DFT results

[HSE06 on r2SCAN geometries] a-InGaZnO4, Ga atom (bonded to 4 O at 1.79 to 1.91 Å), defect-free, melt-quenched sample 5 (remark: such values missed their lab check; a learned potential made the glass): ⁷¹Ga C_Q = 22.5 MHz